Q: What does r2SCAN ΔSCF on r2SCAN+rVV10 geometries give for an N atom (bonded to 2 C and Hf, and to Si of the surface) of intact adsorbed HfCp(NMe2)3 on amorphous SiO₂ with a surface fluorine density of 4.1 nm⁻² (adsorbate coverage of 0.69 per nm²) (remark: not checked against measurements; one small patch, and a learned potential made the glass; the surface is metastable, as it has a lower form)?
A: The core-level N 1s binding-energy shift (relative to N bonded to 2 C and Hf in gaseous HfCp(NMe2)3, a mean over 3 such atoms) is 2.09 eV, the initial-state part of the N 1s shift (relative to N bonded to 2 C and Hf in gaseous HfCp(NMe2)3, a mean over 3 such atoms) is 2.55 eV and the final-state (screening) part of the N 1s shift (relative to N bonded to 2 C and Hf in gaseous HfCp(NMe2)3, a mean over 3 such atoms) is -0.46 eV.

Task: estimate the r2SCAN ΔSCF on HSE06 geometries result for an N atom (bonded to 1 H at 1.01 Å and 2 Si at 1.72 to 1.74 Å; bonded to the added H; 4.5 Å into the amorphous Si3N4 from the interface) at interstitial H (charge +1; 4.2 Å into the amorphous Si3N4 from the interface) in a stack of Si₃N₄-covered Si(001) (remark: atoms' shifts narrowly missed their lab check; one small model of the interface).
Answer: core-level N 1s binding-energy shift (relative to the same atom without the defect) 0.63 eV

Q: What does PBEsol ΔSCF on r2SCAN+rVV10 geometries give for an N atom (bonded to 2 C and Hf; one of 3 alike) of intact adsorbed Hf(NMe2)4 on Si0.5Ge0.5(100), with OH on each dimer's Si and H on its Ge, on alternate sides of the row (coverage 0.82 per nm²) (remark: not checked against measurements; one random arrangement of the alloy; at best metastable, as a reacted form is lower)?
A: The core-level N 1s binding-energy shift (relative to N bonded to 2 C and Hf in gaseous Hf(NMe2)4) is -0.62 eV.

Q: What does HSE06 ΔSCF on r2SCAN+rVV10 geometries give for an N atom (in C6H18N3Sn; bonded to 2 C and Sn, and to Hf of the surface; one of 2 alike) of the adsorbed product of the step O-H* + Sn(NMe2)4 → O-Sn(NMe2)3* + HNMe2 on hydroxylated monoclinic HfO₂(1̄11) surface (2.3 terminal OH/nm², 2.3 bridging OH/nm²) (adsorbate coverage of 0.76 per nm²) (remark: not checked against measurements; the product may have lower forms)?
A: The core-level N 1s binding-energy shift (relative to N bonded to 2 C and Sn in gaseous Sn(NMe2)4) is 0.12 eV.